formula, symmetry, case, functional, remark, E_form [eV/atom]
Hf₂Pd₃Si₄, "P-3m1, no. 164", -, r2SCAN, -, -0.29
Lu₂Ni₂O₇, "Fd-3m, no. 227", -, AM05, doubtful: it includes the strain energy of another functional's geometry, -2.07
Co₂Pd₇, "P-31m, no. 162", -, MACE-MPA-0 (machine-learned potential), -, 0.02
TaSn, "F-43m, no. 216", -, LDA, -, 1.76
W2IrPtNi2, P4mm, -, LAK, doubtful: it includes the strain energy of another functional's geometry, 0.07
UAg₂Si₂, "I4/mmm, no. 139", -, r2SCAN, doubtful: it includes the strain energy of another functional's geometry, -0.19
Ru2Mn, P-3m1, -, LDA, not the ground state; doubtful, 0.34
lanthanum vanadate, "I4₁/a, no. 88", -, PBEsol, -, -3.08
c-zirconium(IV) nitride, "I-43d, no. 220", -, r2SCAN, -, -1.80
C₂₄H₁₅BiF₆O₈S₈, "P-1, no. 2", -, PBEsol+D3(BJ), doubtful: it includes the strain energy of another functional's geometry, -0.44
SrGa₂Te₄, "Cccm, no. 66", -, LDA, doubtful: it includes the strain energy of another functional's geometry, -0.71
SnCd3STe3, P3m1, -, PET-OMat-S (machine-learned potential), -, -0.41
Zn₂Ge₂Sb₃P, "C2, no. 5", -, r2SCAN, -, -0.08
BaSrCaPbSe₄, "P1, no. 1", -, r2SCAN, -, -1.91
In₂Sb₂STe₅, -, two-dimensional structure, SevenNet-0 (machine-learned potential), -, -0.26
PdAg₅, "Cmmm, no. 65", -, PBEsol, -, -0.04
MgY₂Se₄, "I-4, no. 82", -, HSE06, -, -1.68
CdRu₂P, "Cmcm, no. 63", -, LDA, doubtful: it includes the strain energy of another functional's geometry, -0.27
Ti₂Fe₂Rh₂GaAl, "P-4m2, no. 115", -, PBEsol, -, -0.74
Al₄N₃P, "R3m, no. 160", -, WC, -, -1.02
Ba2CoAu, R3m, -, PET-OMat-S (machine-learned potential), -, -0.12
Sc6Bi2SbTe3, C2/m, -, r2SCAN, -, -1.14
MnV5Cr2, I4/mmm, -, HSE06, -, 0.34
TiGeO₄, "C2/m, no. 12", -, r2SCAN, -, -2.56
SnC, P3m1, -, PBEsol, -, 0.75
Cu₄RuAl₅, "P4/mmm, no. 123", -, PET-OMat-S (machine-learned potential), -, -0.32
Cu₃AsSSe₃, "Cm, no. 8", -, r2SCAN, doubtful: it includes the strain energy of another functional's geometry, -0.21
RbLiCoSe₂, "I-4m2, no. 119", -, LDA, not the ground state; doubtful: it includes the strain energy of another functional's geometry, -0.74
BeHgZnCdS₄, "Cm, no. 8", -, HSE06, -, -0.71
Ti₂Co₂Cu₂GaAl, "P-4m2, no. 115", -, SevenNet-l3i5 (machine-learned potential), doubtful: it relaxed to a cell whose proportions differ from the given one's by over 8%, -0.43
Ta6MoW4Fe, Imm2, -, r2SCAN+rVV10, doubtful: it includes the strain energy of another functional's geometry, -0.07
Cu₂HgGeSeS₂Te, "Cm, no. 8", -, r2SCAN, -, -0.28